Simulation summary

When an N atom (in a molecule with no bond to the surface; bonded to 2 H and C; donating an H bond to O) of intact adsorbed (3-aminopropyl)triethoxysilane on a-SiO$_2$ with CH$_3$ bonded to surface Si at 4.1 groups/nm² (adsorbed at an areal density of 0.69/nm²) is calculated with r²SCAN ΔSCF on r²SCAN+rVV10 geometries (remark: not checked against measurements; one small patch, and a learned potential made the glass), the core-level N 1s binding-energy shift (relative to N bonded to 2 H and C in gaseous APTES) is -1.21 eV, the initial-state part of the N 1s shift (relative to N bonded to 2 H and C in gaseous APTES) is -0.31 eV and the final-state (screening) part of the N 1s shift (relative to N bonded to 2 H and C in gaseous APTES) is -0.90 eV. When Rh at an interstitial site in β-silicon nitride (P6$_3$/m, no. 176) (charge -1, atom: N with 3 Si at 1.71 to 1.76 Å, 2.9 Å from the defect) is calculated with r²SCAN ΔSCF (remark: such values missed their lab check), the N 1s binding energy shift with respect to the corresponding site in the pristine bulk is -0.90 eV, the N 1s XPS chemical shift vs. the mean of all nitrogen sites in the defect-free crystal is -0.80 eV, the initial-state contribution to the N 1s core-level shift relative to the same site in the perfect crystal is -0.65 eV and the final-state term of the N 1s CLS (referenced to the equivalent site in the defect-free bulk) is -0.25 eV.